| crystal | case | method | remark | result |
|---|---|---|---|---|
| SiF on ZrSi2(021) (axes c < a < b), Si termination | - | RPBE//rev-vdW-DF2 | the same calculation in rev-vdW-DF2 missed its lab check | formation energy referenced to gas-phase HF, SiH4 and H2 -1.58 eV |
| O interstitial close to the SiO2/Si(001) interface, 1.5% biaxially strained in tension | 5.1 Å into the amorphous SiO2 from interface 2, bonded to 1 O + 1 Si at charge 0, bonded to 2 Si at charge -2, Fermi level at the VBM of Si, against O2 molecules | r2SCAN | one site in one model; the defect moves or rebonds away from this site; its depth differs with its charge; not checked against measurements | E^f (q = -1) 1.07 eV |
| SiH3SiH2 on Si-terminated tetragonal MoSi2(112) with 14.5 preadsorbed F atoms per nm² | in-plane cell area 1.24 nm² | rev-vdW-DF2 | this method missed its lab check on clean surfaces; the surface itself rearranges; the layer rearranges into a higher form than its reference, and a lower one may exist; an adsorbed state may be short-lived; the layer has a lower arrangement that the search missed; may include a further rebuilding of the surface | formation energy w.r.t. SiH4(g) + H2(g) 0.16 eV; change in adsorbate binding energy from the clean surface (positive = weakened, negative = strengthened) 1.08 eV |
| a Si vacancy near the interface of SiO2 on the polar faces of 4H-SiC (model 4) | 1.3 Å into the 4H-SiC from interface 2, the C face, (000-1), of 4H-SiC against SiO2, at a site bonded to 4 C, Fermi level at the VBM of 4H-SiC, against Si | HISS | one site in one model; the defect moves or rebonds away from this site; includes a wider rearrangement of the stack; not converged with the cell's size; not checked against measurements | E^f (q = +1) 1.45 eV |
| OH on Cl-precovered Rh(211) (5.6 Cl/nm²) | in-plane cell area 1.07 nm² | optB88-vdW//rev-vdW-DF2 | the same calculation in rev-vdW-DF2 missed its lab check on clean surfaces | formation energy w.r.t. H2O(g) + H2(g) 0.05 eV; change in adsorbate binding energy from the clean surface (positive = weakened, negative = strengthened) 0.67 eV |
| interstitial Zn near the interface of amorphous SiO2 on amorphous InGaZnO4 (model 2) | 0.7 Å into the amorphous SiO2 from interface 1, bonded to 4 O at charge +2, bonded to 4 O at charge 0, Fermi level at the VBM of amorphous InGaZnO4, against hcp Zn | HISS | one site in one model; includes a wider rearrangement of the stack; a hybrid's energy for a metal is a doubtful reference; not checked against measurements | E^f (q = 0) -0.01 eV |
| Al(C2H5)3I adsorbed on θ-CuAl2(101) (Al/Cu-terminated) | - | optB88-vdW//rev-vdW-DF2 | the same calculation in rev-vdW-DF2 missed its lab check | formation energy relative to Al(s), CH4(g), HI(g) and H2(g) 1.53 eV |
| O at an interstitial site in amorphous In-Ga-Zn oxide (In:Ga:Zn = 3:1:2 at. ratio) | where, in charge state 0, a peroxide bond joins an O bound to Zn (1.99 Å) and In (2.29, 2.36 Å) with an O bound to In (2.15, 2.48 Å), EF at the conduction band bottom, referenced to half the energy of O2 | HSE06 | a learned potential made the glass; not checked against measurements, and a related check on crystals missed; a single hole may be bound too weakly; one site in one model | defect formation energy E^f[X^q] for q = -1 0.60 eV |
| HCOO adsorbed on Mo(110) precovered with 1.8 CH2CHCHCH2 per nm² | 1.12 nm² cell | r2SCAN+rVV10//rev-vdW-DF2 | the same calculation in rev-vdW-DF2 missed its lab check on clean surfaces; the layer has a lower arrangement that the search missed | formation energy referenced to gas-phase H2O, CH4 and H2 -0.25 eV; change in adsorbate binding energy from the clean surface (positive = weakened, negative = strengthened) -0.15 eV |
| SiH3SiHSiH3* on Si-terminated RhSi(011) (MnP prototype, b < a < c) at a preadsorbed Cl coverage of 8.8 nm⁻² | in-plane cell area 1.58 nm² | rev-vdW-DF2 | this method missed its lab check on clean surfaces; an adsorbed state may be short-lived | formation energy w.r.t. SiH4(g) + H2(g) -1.62 eV |
| SiHCl2 adsorbed on Ni-terminated δ-Ni2Si(100) (axes b < a < c) precovered with 2.9 CH2CHCH2 per nm² | in-plane cell area 1.05 nm² | r2SCAN+rVV10//rev-vdW-DF2 | the same calculation in rev-vdW-DF2 missed its lab check on clean surfaces | formation energy referenced to gas-phase HCl, SiH4 and H2 -2.83 eV; change in adsorbate binding energy from the clean surface (positive = weakened, negative = strengthened) 0.93 eV |
| CH3O adsorbed on the Ru(10-15) surface precovered with 5.9 × 10^14 C2H5/cm² | in-plane cell area 1.35 nm² | r2SCAN+rVV10//rev-vdW-DF2 | the same calculation in rev-vdW-DF2 missed its lab check on clean surfaces; the layer rearranges into a higher form than its reference, and a lower one may exist; the layer has a lower arrangement that the search missed; the search may have missed a lower arrangement of the layer | formation energy referenced to gas-phase CH4, H2O and H2 0.83 eV; change in adsorbate binding energy from the clean surface (positive = weakened, negative = strengthened) 0.88 eV |